Calculated properties

According to GGA-PBEsol, AlCo3Ru3 (R3m, rhombohedral) (uniaxially strained by -3.6% along [0001]) (remark: not the ground state) has an average DOS within approximately ±0.2 eV of the Fermi level of 1.253 states/eV per atom, an electron spin polarization in an energy window around EF of -16.56 %, a maximum local spin moment of 1.523 μB, an E_strain of 22.65 meV per atom and a tension-positive uniaxial stress of -16.31 GPa. At the GGA-PBEsol level, Ag2BaGeSSe3 (Cm, monoclinic) (uniaxially strained by -2.25% along [100]) shows an average DOS within approximately ±0.2 eV of the Fermi level of 0.013 states/eV per atom, an E_strain of 1.116 meV per atom and a tension-positive uniaxial stress of -0.610 GPa.